DFT results

| crystal | symmetry | case | theory | remark | result | experiment |
|---|---|---|---|---|---|---|
| Ti<sub>2</sub>CN | R-3m | - | r2SCAN | - | D(E) averaged from about 0.2 eV below to about 0.2 eV above E<sub>F</sub> 0.322 states/eV per atom; average Fermi velocity 6.172 10⁵ m/s | - |
| NaPd3 | I4/mmm | In substituting for Pd (site 1 of 2), 1 in 24 | PBEsol | - | lattice constant a 3.969 Å; c 7.890 Å; average nearest-neighbor distance at the 12-coordinate dopant site 2.827 Å; volumetric strain based on volume per atom 1.340 % | - |
| ScAl<sub>3</sub>O<sub>6</sub> | R3 | neutral vacant O site (site 1 of 2), 40-atom host supercell, chemical potentials taken from the elemental phases | r2SCAN+rVV10 | - | E<sub>form</sub> 7.44 eV | - |
| LiCuS | P4<sub>2</sub>/mmc | (101) facet, film 12.7 angstroms in thickness | r2SCAN | - | electron affinity 2.34 eV | - |
| niobium | - | - | LDA | - | D(E) averaged from about 0.2 eV below to about 0.2 eV above E<sub>F</sub> 1.553 states/eV per atom; average Fermi velocity 5.512 10⁵ m/s | - |
| Zn3SiO5 | P4/nmm | - | SevenNet-l3i5 (machine-learned potential) | - | ΔE<sub>f</sub> -1.80 eV per atom | - |
| Sb<sub>2</sub>O<sub>2</sub>BrI | P4mm | nanosheet, 1L | RPBE+D3 | - | electron band mass 0.21 m0 | - |
| Cd<sub>3</sub>SSe<sub>2</sub> | P-3m1 | (11-20) facet, film 3.9 angstroms in thickness | PBEsol | - | mean NN distance 2.535 Å; geometric slab thickness excluding atomic radii 2.456 Å; minimum nearest-neighbour distance 2.482 Å | - |
| osmium dioxide | P4<sub>2</sub>/mnm | N at the O position, 1 out of 16 | PBEsol | - | ΔE<sub>sub</sub> 1.88 eV | - |
| PtTl<sub>2</sub> | I4/mcm | neutral interstitial H atom, cell size N<sub>atoms</sub> = 24 | r2SCAN | - | D(E) averaged from about 0.4 eV below to about 0.4 eV above E<sub>F</sub> 0.398 states/eV per atom | - |
| thortveitite-type zinc pyrovanadate | - | (110) facet, film 5.0 angstroms in thickness | r2SCAN | - | surface energy σ 0.48 J m-2 | - |
| FeB-type titanium monosilicide | - | - | SevenNet-0 (machine-learned potential) | - | ΔE<sub>f</sub> -0.81 eV per atom | formation enthalpy -39.2 kcal/mol (orthorhombic) |
| orthorhombic BaCl2 | Pnma | - | GLLB-SC | - | theoretical smallest valence-to-conduction band gap at the same k-point 8.988 eV | - |
| Zn3CdTe2Se2 | Fmm2 | - | PET-MAD-S 1.6 (machine-learned potential) | - | S-wave velocity of the polycrystalline material 2.019 km/s; θ<sub>D</sub> from elastic constants 223.8 K | - |
| TiTaO<sub>4</sub> | I4<sub>1</sub>md | (110) facet, film 9.5 angstroms in thickness | r2SCAN | - | ionisation energy 4.60 eV | - |
| PtSTe | P3m1 | (11-20) surface, 9.6 Å film | PBEsol | - | surface energy σ 1.02 J m-2 | - |
| HfTa<sub>2</sub>Nb<sub>2</sub>C<sub>5</sub> | Cm | (010) facet, film 4.5 angstroms in thickness | PBEsol | - | mean NN distance 2.146 Å; geometric slab thickness excluding atomic radii 2.297 Å; minimum nearest-neighbour distance 2.107 Å | - |
| Cd<sub>3</sub>PbSn<sub>2</sub>S<sub>6</sub> | Pm | - | PET-MAD-S 1.6 (machine-learned potential) | - | compression modulus 49 GPa | - |
| K<sub>2</sub>Ge<sub>2</sub>CS | P3m1 | (11-20) facet, film 7.0 angstroms in thickness | PBE+D3(BJ) | - | ionisation energy 1.66 eV | - |
| InGaAlAs<sub>3</sub> | P3m1 | (11-20) facet, film 8.1 angstroms in thickness | HSE06@PBE | - | ionisation energy 5.46 eV | - |
| TiMo₂ReS₈ | Pmm2 | neutral S vacancy (V_{S}) (next to 1 Mo and 2 Ti), 24-atom cell, from the pure elements | MACE-MPA-0 (machine-learned potential) | doubtful: it includes the strain energy of another functional's geometry | E<sub>form</sub> 1.77 eV | - |
| CdHgSTe | R3m | Al substituting for Cd, 1 in 7 | PBEsol | doubtful | ΔE<sub>sub</sub> -0.45 eV | - |
| TiSnSe<sub>4</sub> | C2/m | nanosheet, 2L | PBEsol | - | work function φ 5.74 eV | - |
| CaCo<sub>2</sub>P<sub>2</sub> | I4/mmm | neutral Co antisite on the P site, cell size N<sub>atoms</sub> = 25 | PBE | - | D(E) averaged from about 0.4 eV below to about 0.4 eV above E<sub>F</sub> 0.752 states/eV per atom; spin polarisation near the Fermi level 2.15 %; total magnetization of the cell 4.702 μ_B; maximum spin magnetic moment on a single atom 0.786 μ_B | - |